| formula | symmetry | theory | result |
|---|---|---|---|
| hexagonal Bi₂Ge₂Te₅ | - | r2SCAN+rVV10 | electrons per atom (filled shells, Bi 6s) 2.0; band centre from the Fermi level (filled shells, Bi 6s) -11.80 eV; electrons per atom (filled shells, Bi 6p) 2.7; electrons per atom (filled shells, Ge 4s) 1.8; band centre from the Fermi level (filled shells, Ge 4s) -7.93 eV; electrons per atom (filled shells, Ge 4p) 2.3 |
| BaMgZn₂Ga₂ | P-3m1, No. 164 | r2SCAN meta-GGA | electrons per atom (filled shells, Ga 4p) 3.4; band centre from the Fermi level (filled shells, Ga 4p) -2.33 eV |
| Pd₁₂Cu₆In | R-3, No. 148 | r2SCAN meta-GGA | electrons per atom (filled shells, In 5p) 2.0; band centre from the Fermi level (filled shells, In 5p) -3.75 eV |
| Y₆SiSe₅ | C2/m, No. 12 | r2SCAN meta-GGA | electrons per atom (filled shells, Y 4d) 2.1; electrons per atom (filled shells, Si 3p) 3.2; band centre from the Fermi level (filled shells, Si 3p) -2.34 eV; electrons per atom (filled shells, Se 4p) 4.6; band centre from the Fermi level (filled shells, Se 4p) -5.00 eV |
| La₂Au₆Ge₃ | P-62m, No. 189 | r2SCAN meta-GGA | electrons per atom (filled shells, Ge 4s) 1.5; band centre from the Fermi level (filled shells, Ge 4s) -9.19 eV; electrons per atom (filled shells, Ge 4p) 3.1; band centre from the Fermi level (filled shells, Ge 4p) -3.67 eV |
| Fr₂AmB₂O₇ | C2/c, No. 15 | r2SCAN meta-GGA | electrons per atom (filled shells, O 2p) 4.7; band centre from the valence band top (filled shells, O 2p) -2.92 eV |
| La₆CoRhIn₂ | P-1, No. 2 | r2SCAN meta-GGA | electrons per atom (filled shells, Rh 4d) 8.2; band centre from the Fermi level (filled shells, Rh 4d) -3.39 eV; electrons per atom (filled shells, In 5s) 1.3; band centre from the Fermi level (filled shells, In 5s) -4.93 eV; electrons per atom (filled shells, In 5p) 2.4; band centre from the Fermi level (filled shells, In 5p) -0.88 eV |
| BaZnZr₂N₄ | Cmcm, No. 63 | r2SCAN meta-GGA | electrons per atom (filled shells, N 2p) 4.4; band centre from the valence band top (filled shells, N 2p) -2.40 eV |
| Na₂PuSbSe₄ | P2/m, No. 10 | r2SCAN+rVV10 | electrons per atom (filled shells, Pu 6d) 2.1; electrons per atom (filled shells, Pu 5f) 5.3; band centre from the valence band top (filled shells, Pu 5f) -0.62 eV; electrons per atom (filled shells, Sb 5s) 1.9; band centre from the valence band top (filled shells, Sb 5s) -8.26 eV; electrons per atom (filled shells, Sb 5p) 2.3 |
| KZnSb | P6₃/mmc, No. 194 | r2SCAN+rVV10 | electrons per atom (filled shells, Sb 5p) 4.6; band centre from the valence band top (filled shells, Sb 5p) -1.95 eV |
| HfZrPd6 | P63/mmc | r2SCAN meta-GGA | electrons per atom (filled shells, Hf 5d) 2.7; band centre from the Fermi level (filled shells, Hf 5d) -3.65 eV; electrons per atom (filled shells, Zr 4d) 2.8; band centre from the Fermi level (filled shells, Zr 4d) -3.49 eV; electrons per atom (filled shells, Pd 4d) 9.3; band centre from the Fermi level (filled shells, Pd 4d) -3.69 eV |
| Pd₅BiAs | P4/mmm, No. 123 | r2SCAN meta-GGA | electrons per atom (filled shells, As 4s) 1.6; band centre from the Fermi level (filled shells, As 4s) -12.43 eV; electrons per atom (filled shells, As 4p) 3.4; band centre from the Fermi level (filled shells, As 4p) -5.16 eV |
| CdNbO₃F | P2₁/m, No. 11 | r2SCAN meta-GGA | electrons per atom (filled shells, Cd 4d) 10; band centre from the valence band top (filled shells, Cd 4d) -5.74 eV; electrons per atom (filled shells, Nb 4d) 2.5; band centre from the valence band top (filled shells, Nb 4d) -3.09 eV; electrons per atom (filled shells, O 2p) 4.9; band centre from the valence band top (filled shells, O 2p) -1.82 eV |
| YMgPdZn | F-43m, No. 216 | r2SCAN meta-GGA | electrons per atom (filled shells, Y 4d) 2.6; band centre from the Fermi level (filled shells, Y 4d) -2.00 eV; electrons per atom (filled shells, Pd 4d) 9.4; band centre from the Fermi level (filled shells, Pd 4d) -3.07 eV; electrons per atom (filled shells, Zn 3d) 10; band centre from the Fermi level (filled shells, Zn 3d) -7.38 eV |
| MnSn(PO₄)₂ | P2₁/m, No. 11 | r2SCAN+U | electrons per atom (filled shells, P 3p) 1.1; band centre from the valence band top (filled shells, P 3p) -6.60 eV; electrons per atom (filled shells, O 2p) 5.0; band centre from the valence band top (filled shells, O 2p) -4.45 eV |
| WRu₅ | Amm2, No. 38 | r2SCAN meta-GGA | electrons per atom (filled shells, W 5d) 4.8; band centre from the Fermi level (filled shells, W 5d) -3.01 eV; electrons per atom (filled shells, Ru 4d) 7.2; band centre from the Fermi level (filled shells, Ru 4d) -3.08 eV |
| C₂H₉Ag₂N₂S₃Sb | Pc, No. 7 | r2SCAN+rVV10 | electrons per atom (filled shells, S 3p) 4.8; band centre from the valence band top (filled shells, S 3p) -2.27 eV |
| Mn₁₃Si₃ | P4mm, No. 99 | r2SCAN meta-GGA | electrons per atom (filled shells, Mn 3d) 5.8; band centre from the Fermi level (filled shells, Mn 3d) -2.76 eV; electrons per atom (filled shells, Si 3p) 3.4; band centre from the Fermi level (filled shells, Si 3p) -4.32 eV |
| C₁₅H₁₆O₄S | P-1, No. 2 | r2SCAN+rVV10 | electrons per atom (filled shells, C 2p) 2.8; band centre from the valence band top (filled shells, C 2p) -4.93 eV; electrons per atom (filled shells, H 1s) 0.7; band centre from the valence band top (filled shells, H 1s) -5.50 eV; electrons per atom (filled shells, O 2p) 4.5; band centre from the valence band top (filled shells, O 2p) -4.52 eV |
| SrB2O4 | P21/c | r2SCAN meta-GGA | electrons per atom (filled shells, B 2p) 1.0; band centre from the valence band top (filled shells, B 2p) -5.10 eV; electrons per atom (filled shells, O 2p) 5.0; band centre from the valence band top (filled shells, O 2p) -2.80 eV |
| ZrGa₂Al₆ | C2/m, No. 12 | r2SCAN meta-GGA | electrons per atom (filled shells, Al 3p) 2.0; band centre from the Fermi level (filled shells, Al 3p) -4.21 eV |
| Pd13Zn2 | P-1 | r2SCAN meta-GGA | electrons per atom (filled shells, Pd 4d) 9.3; band centre from the Fermi level (filled shells, Pd 4d) -2.52 eV; electrons per atom (filled shells, Zn 3d) 10; band centre from the Fermi level (filled shells, Zn 3d) -6.93 eV |
| HfFe₄Si₂ | Pnnm, No. 58 | r2SCAN meta-GGA | electrons per atom (filled shells, Hf 5d) 3.2; band centre from the Fermi level (filled shells, Hf 5d) -3.00 eV; electrons per atom (filled shells, Fe 3d) 6.8; band centre from the Fermi level (filled shells, Fe 3d) -2.77 eV; electrons per atom (filled shells, Si 3p) 3.2; band centre from the Fermi level (filled shells, Si 3p) -4.24 eV |
| Mn₃Al₂Ge | Cmmm, No. 65 | r2SCAN meta-GGA | electrons per atom (filled shells, Mn 3d) 5.8; band centre from the Fermi level (filled shells, Mn 3d) -2.61 eV; electrons per atom (filled shells, Al 3p) 2.5; band centre from the Fermi level (filled shells, Al 3p) -4.07 eV; electrons per atom (filled shells, Ge 4s) 1.3; band centre from the Fermi level (filled shells, Ge 4s) -9.78 eV |
| BaAg₂Cl₆ | Immm, No. 71 | r2SCAN+rVV10 | electrons per atom (filled shells, Ag 4d) 9.5; band centre from the Fermi level (filled shells, Ag 4d) -3.38 eV; electrons per atom (filled shells, Ba 5p) 6.0; band centre from the Fermi level (filled shells, Ba 5p) -11.36 eV; electrons per atom (filled shells, Cl 3p) 5.6; band centre from the Fermi level (filled shells, Cl 3p) -2.34 eV |
| LiMgPdSn-type TiFeCoSn | - | r2SCAN meta-GGA | electrons per atom (filled shells, Ti 3d) 3.0; band centre from the Fermi level (filled shells, Ti 3d) -2.18 eV; electrons per atom (filled shells, Fe 3d) 7.0; band centre from the Fermi level (filled shells, Fe 3d) -1.89 eV; electrons per atom (filled shells, Co 3d) 7.9; band centre from the Fermi level (filled shells, Co 3d) -2.34 eV |
| KSnF₅ | C2/c, No. 15 | r2SCAN meta-GGA | electrons per atom (filled shells, K 3p) 6.0; band centre from the valence band top (filled shells, K 3p) -8.65 eV; electrons per atom (filled shells, Sn 5s) 0.5; band centre from the valence band top (filled shells, Sn 5s) -5.31 eV; electrons per atom (filled shells, Sn 5p) 0.6; band centre from the valence band top (filled shells, Sn 5p) -2.83 eV |
| Ba₃Sr₂LaTe₆ | C2/m, No. 12 | r2SCAN+rVV10 | electrons per atom (filled shells, Ba 5p) 6.0; band centre from the Fermi level (filled shells, Ba 5p) -14.69 eV; electrons per atom (filled shells, La 5d) 2.0; electrons per atom (filled shells, La 4f) 0.2; band centre from the Fermi level (filled shells, La 4f) -2.88 eV; electrons per atom (filled shells, Te 5s) 1.8 |
| Sc₂RuPt₃Si₄ | P-4m2, No. 115 | r2SCAN meta-GGA | electrons per atom (filled shells, Si 3p) 2.9; band centre from the Fermi level (filled shells, Si 3p) -4.50 eV |
| C₃₀H₁₈CuN₂O₈Re₂S₁₀ | P-1, No. 2 | r2SCAN+rVV10 | electrons per atom (filled shells, Re 5d) 3.9; band centre from the valence band top (filled shells, Re 5d) -6.53 eV; electrons per atom (filled shells, C 2p) 2.7; band centre from the valence band top (filled shells, C 2p) -6.22 eV; electrons per atom (filled shells, O 2p) 4.7; band centre from the valence band top (filled shells, O 2p) -4.33 eV |
| Sr2ZnF6 | P21/c | r2SCAN meta-GGA | electrons per atom (filled shells, Zn 3d) 10; band centre from the valence band top (filled shells, Zn 3d) -2.89 eV; electrons per atom (filled shells, F 2p) 5.8; band centre from the valence band top (filled shells, F 2p) -2.12 eV |
| Zr₂RhGa₂ | P4/mbm, No. 127 | r2SCAN meta-GGA | electrons per atom (filled shells, Ga 4p) 2.4; band centre from the Fermi level (filled shells, Ga 4p) -2.67 eV |